According to PBEsol, Ag2MgGeSSe3 (Cm) has a calculated direct gap Eg,dir of 0.219 eV.
According to CAM-B3LYP+SOC, TiNa2TeO6 (R-3) has a calculated direct gap Eg,dir of 7.080 eV, a G_VRH of 90.81 GPa, a Hill Young's modulus EH of 231.6 GPa, a stiffness matrix element C11 of 329.4 GPa, a stiffness matrix element C12 of 97.00 GPa and a stiffness matrix element C13 of 96.57 GPa.